Computed values

Within DFT-PBEsol, Si migration by the vacancy mechanism in hcp Ru [P63/mmc] (path: the lowest for long-range travel, on Ru's site, paired with a vacancy of Ru) (remark: a rival form or path lies close; this method missed its lab check) is found to have a lowest eigenvalue of the saddle-point elastic dipole tensor relative to the orientation-averaged ground state (positive for lattice expansion) of -2.1 eV, an intermediate principal value of the saddle-point elastic dipole tensor relative to the orientation-averaged ground state (positive = expansive) of 1.5 eV and a largest principal value of the saddle-point elastic dipole tensor relative to the orientationally averaged ground-state dipole tensor (positive for lattice expansion) of 12.5 eV.
Within DFT-PBEsol, diffusion of interstitial In in diamond-cubic Ge (path: the lowest for long-range travel, charge +1) (remark: a rival form or path lies close; the same calculation in r2SCAN missed its lab check) is found to have a lowest eigenvalue of the saddle-point elastic dipole tensor relative to the orientation-averaged ground state (positive for lattice expansion) of -3.9 eV, an intermediate principal value of the saddle-point elastic dipole tensor relative to the orientation-averaged ground state (positive = expansive) of 4.6 eV and a largest principal value of the saddle-point elastic dipole tensor relative to the orientationally averaged ground-state dipole tensor (positive for lattice expansion) of 6.8 eV.
Within DFT-PBEsol, Si-vacancy-assisted migration of Si-site Ge in 4H-SiC (path: the lowest for long-range travel, charge 0) (remark: a rival form or path lies close; the pair may not be bound; the supercell may bias an open shell's anisotropy; not checked against measurements) is found to have a lowest eigenvalue of the saddle-point elastic dipole tensor relative to the orientation-averaged ground state (positive for lattice expansion) of 4.8 eV, an intermediate principal value of the saddle-point elastic dipole tensor relative to the orientation-averaged ground state (positive = expansive) of 6.4 eV and a largest principal value of the saddle-point elastic dipole tensor relative to the orientationally averaged ground-state dipole tensor (positive for lattice expansion) of 30.1 eV.
F migration by the interstitial mechanism in C [Fd-3m] (path: the lowest for long-range travel, charge +1) was studied in DFT-PBEsol (remark: a change of spin could lower the barrier; the same calculation in r2SCAN missed its lab check), where its lowest eigenvalue of the saddle-point elastic dipole tensor relative to the orientation-averaged ground state (positive for lattice expansion) equals -16.0 eV, its intermediate principal value of the saddle-point elastic dipole tensor relative to the orientation-averaged ground state (positive = expansive) equals 11.6 eV and its largest principal value of the saddle-point elastic dipole tensor relative to the orientationally averaged ground-state dipole tensor (positive for lattice expansion) equals 17.5 eV.
Diffusion of interstitial Cr in diamond cubic Si (path: the lowest for long-range travel, charge +1) was studied in DFT-r2SCAN (remark: this method missed its lab check), where its lowest eigenvalue of the saddle-point elastic dipole tensor relative to the orientation-averaged ground state (positive for lattice expansion) equals 0.9 eV, its intermediate principal value of the saddle-point elastic dipole tensor relative to the orientation-averaged ground state (positive = expansive) equals 5.1 eV and its largest principal value of the saddle-point elastic dipole tensor relative to the orientationally averaged ground-state dipole tensor (positive for lattice expansion) equals 5.1 eV.
Within DFT-PBEsol, diffusion of interstitial Zn in alpha-Al₂O₃ [R3̄c] (path: the lowest for long-range travel, charge +2) (remark: a rival form or path lies close; not checked against measurements) is found to have a lowest eigenvalue of the saddle-point elastic dipole tensor relative to the orientation-averaged ground state (positive for lattice expansion) of 0.5 eV, an intermediate principal value of the saddle-point elastic dipole tensor relative to the orientation-averaged ground state (positive = expansive) of 8.5 eV and a largest principal value of the saddle-point elastic dipole tensor relative to the orientationally averaged ground-state dipole tensor (positive for lattice expansion) of 30.6 eV.
Within RPBE, diffusion of interstitial B in fcc Ir [Fm3̄m] (path: the lowest for long-range travel) (remark: the same calculation in PBEsol missed its lab check) is found to have a lowest eigenvalue of the saddle-point elastic dipole tensor relative to the orientation-averaged ground state (positive for lattice expansion) of -6.2 eV, an intermediate principal value of the saddle-point elastic dipole tensor relative to the orientation-averaged ground state (positive = expansive) of 13.3 eV and a largest principal value of the saddle-point elastic dipole tensor relative to the orientationally averaged ground-state dipole tensor (positive for lattice expansion) of 13.3 eV.
Within DFT-PBEsol, H migration by the interstitial mechanism in anatase TiO2 [I41/amd] (path: the lowest for long-range travel within one plane, charge +1) (remark: a rival form or path lies close; not checked against measurements) is found to have a lowest eigenvalue of the saddle-point elastic dipole tensor relative to the orientation-averaged ground state (positive for lattice expansion) of 0.1 eV, an intermediate principal value of the saddle-point elastic dipole tensor relative to the orientation-averaged ground state (positive = expansive) of 0.5 eV and a largest principal value of the saddle-point elastic dipole tensor relative to the orientationally averaged ground-state dipole tensor (positive for lattice expansion) of 3.3 eV.
Within DFT-PBEsol, Ga-vacancy-assisted migration of Ga-site Ti in beta-Ga₂O₃ [C2/m] (path: the lowest for long-range travel along one line, charge -2) (remark: not checked against measurements) is found to have a lowest eigenvalue of the saddle-point elastic dipole tensor relative to the orientation-averaged ground state (positive for lattice expansion) of -5.0 eV, an intermediate principal value of the saddle-point elastic dipole tensor relative to the orientation-averaged ground state (positive = expansive) of 8.9 eV and a largest principal value of the saddle-point elastic dipole tensor relative to the orientationally averaged ground-state dipole tensor (positive for lattice expansion) of 11.5 eV.
Within DFT-PBEsol, Al migration by the vacancy mechanism in MgO [Fm-3m] (path: the lowest for long-range travel, on Mg's site, paired with a vacancy of Mg, charge -1) (remark: a rival form or path lies close; not checked against measurements) is found to have a lowest eigenvalue of the saddle-point elastic dipole tensor relative to the orientation-averaged ground state (positive for lattice expansion) of 1.1 eV, an intermediate principal value of the saddle-point elastic dipole tensor relative to the orientation-averaged ground state (positive = expansive) of 5.5 eV and a largest principal value of the saddle-point elastic dipole tensor relative to the orientationally averaged ground-state dipole tensor (positive for lattice expansion) of 11.8 eV.
Within DFT-PBEsol, Ga-vacancy-assisted migration of Ga-site Sn in wurtzite GaN (path: the lowest for long-range travel within one plane, charge -2) (remark: a rival form or path lies close; not checked against measurements) is found to have a lowest eigenvalue of the saddle-point elastic dipole tensor relative to the orientation-averaged ground state (positive for lattice expansion) of -6.8 eV, an intermediate principal value of the saddle-point elastic dipole tensor relative to the orientation-averaged ground state (positive = expansive) of 3.0 eV and a largest principal value of the saddle-point elastic dipole tensor relative to the orientationally averaged ground-state dipole tensor (positive for lattice expansion) of 7.0 eV.
Diffusion of interstitial C in HfZrO₄ (hafnium zirconium oxide) [Pc] (an ordered alloy, path: the lowest for long-range travel along one line, charge +4) was studied in DFT-HSE06 (remark: a rival form or path lies close; not checked against measurements), where its lowest eigenvalue of the saddle-point elastic dipole tensor relative to the orientation-averaged ground state (positive for lattice expansion) equals -10.1 eV, its intermediate principal value of the saddle-point elastic dipole tensor relative to the orientation-averaged ground state (positive = expansive) equals -8.1 eV and its largest principal value of the saddle-point elastic dipole tensor relative to the orientationally averaged ground-state dipole tensor (positive for lattice expansion) equals 6.1 eV.
Rh-vacancy-assisted migration of Rh-site Co in face-centered cubic Rh (path: the lowest for long-range travel) was studied in DFT-r2SCAN (remark: the same calculation in PBEsol missed its lab check), where its lowest eigenvalue of the saddle-point elastic dipole tensor relative to the orientation-averaged ground state (positive for lattice expansion) equals 0.4 eV, its intermediate principal value of the saddle-point elastic dipole tensor relative to the orientation-averaged ground state (positive = expansive) equals 0.6 eV and its largest principal value of the saddle-point elastic dipole tensor relative to the orientationally averaged ground-state dipole tensor (positive for lattice expansion) equals 10.2 eV.
Within DFT-PBEsol, W-vacancy-assisted migration of W-site Ru in W [Im3̄m] (path: the lowest for long-range travel) (remark: this method missed its lab check) is found to have a lowest eigenvalue of the saddle-point elastic dipole tensor relative to the orientation-averaged ground state (positive for lattice expansion) of -4.8 eV, an intermediate principal value of the saddle-point elastic dipole tensor relative to the orientation-averaged ground state (positive = expansive) of 3.3 eV and a largest principal value of the saddle-point elastic dipole tensor relative to the orientationally averaged ground-state dipole tensor (positive for lattice expansion) of 3.3 eV.
Within DFT-r2SCAN, diffusion of interstitial P in zinc-blende BAs (path: the lowest for long-range travel, charge -1) (remark: not checked against measurements) is found to have a lowest eigenvalue of the saddle-point elastic dipole tensor relative to the orientation-averaged ground state (positive for lattice expansion) of -11.7 eV, an intermediate principal value of the saddle-point elastic dipole tensor relative to the orientation-averaged ground state (positive = expansive) of 0.5 eV and a largest principal value of the saddle-point elastic dipole tensor relative to the orientationally averaged ground-state dipole tensor (positive for lattice expansion) of 15.1 eV.
Zn migration by the vacancy mechanism in hexagonal La2O3 [P-3m1] (path: the lowest for long-range travel within one plane, on La's site, paired with a vacancy of La, charge -4) was studied in DFT-r2SCAN (remark: the pair may not be bound; a rival form or path lies close; not checked against measurements), where its lowest eigenvalue of the saddle-point elastic dipole tensor relative to the orientation-averaged ground state (positive for lattice expansion) equals -6.1 eV, its intermediate principal value of the saddle-point elastic dipole tensor relative to the orientation-averaged ground state (positive = expansive) equals -0.3 eV and its largest principal value of the saddle-point elastic dipole tensor relative to the orientationally averaged ground-state dipole tensor (positive for lattice expansion) equals 11.1 eV.